{"formula": "LaSbO", "sg": "P21/m", "case": "neutral La vacancy, La-rich", "xc": "DFT-r2SCAN", "formation energy E_f [eV]": 5.16}
{"formula": "AgMgGaTe3", "sg": "Cm", "case": "neutral Ag vacancy, Ag-rich", "xc": "DFT-r2SCAN", "formation energy E_f [eV]": 0.47}
{"formula": "Cu2CdGeTeSe3", "sg": "#8", "case": "neutral Cu monovacancy (VCu), Cu-rich", "xc": "DFT-r2SCAN", "formation energy E_f [eV]": 0.18}
{"formula": "Cu2Ga2Se3S", "sg": "#5", "case": "neutral Ga monovacancy (VGa), Ga-rich", "xc": "r2SCAN+rVV10", "formation energy E_f [eV]": 2.49}
{"formula": "AgAlGeSe4", "sg": "I-4", "case": "neutral Se vacancy, Se-rich", "xc": "DFT-r2SCAN", "formation energy E_f [eV]": 2.21}
{"formula": "Y3Ti5N8", "sg": "#166", "case": "neutral N monovacancy (VN), N-rich", "xc": "DFT-r2SCAN", "formation energy E_f [eV]": 3.22}
{"formula": "Mo3Al4Ge2", "sg": "#5", "case": "neutral Mo monovacancy (VMo), Mo-rich", "xc": "DFT-r2SCAN", "formation energy E_f [eV]": 2.28}
{"formula": "Hf3ZrO8", "sg": "#115", "case": "neutral O monovacancy (VO), O-rich", "xc": "DFT-r2SCAN", "formation energy E_f [eV]": 6.78}
{"formula": "Rb2Cu2SnTe4", "sg": "#42", "case": "neutral Cu monovacancy (VCu), Cu-rich", "xc": "r2SCAN+rVV10", "formation energy E_f [eV]": 0.19}
{"formula": "alpha-nickel molybdate", "case": "neutral O monovacancy (VO), O-rich", "xc": "DFT-r2SCAN", "formation energy E_f [eV]": 4.35}
{"formula": "SrYPd2", "sg": "P21/m", "case": "neutral Sr vacancy, Sr-rich", "xc": "r2SCAN+rVV10", "formation energy E_f [eV]": 2.44}
{"formula": "PtGaO4", "sg": "I41md", "case": "neutral O vacancy, O-rich", "xc": "DFT-r2SCAN", "formation energy E_f [eV]": 1.64}
{"formula": "Pd8Ge2Te", "sg": "#12", "case": "neutral Te monovacancy (VTe), Te-rich", "xc": "DFT-r2SCAN", "formation energy E_f [eV]": 2.01}
{"formula": "K2Sn2S3", "sg": "#199", "case": "neutral Sn monovacancy (VSn), Sn-rich", "xc": "r2SCAN+rVV10", "formation energy E_f [eV]": 1.75}
{"formula": "kesterite Ag2ZnSiSe4", "case": "neutral Se monovacancy (VSe), Se-rich", "xc": "r2SCAN+rVV10", "formation energy E_f [eV]": 2.29}
{"formula": "SrBi2O6", "sg": "#162", "case": "neutral Bi monovacancy (VBi), Bi-rich", "xc": "DFT-r2SCAN", "formation energy E_f [eV]": 7.24}